Simulation summary

We ran DFT-r2SCAN on intermetallic La2Pt4ZnAg3 (C222) ((100) biaxial strain, ε = -1%) and found that its density of states within about 0.2 eV of the Fermi level is 0.342 states/eV per atom, its energy relative to the unstrained cell is 2.229 meV/atom and its mean in-plane stress, positive in tension is -1.730 GPa. When intermetallic ZrVGa (P4/nmm) (lattice fixed to that of ZrVSi) is calculated with revTPSS, the density of states within about 0.2 eV of the Fermi level is 0.898 states/eV per atom.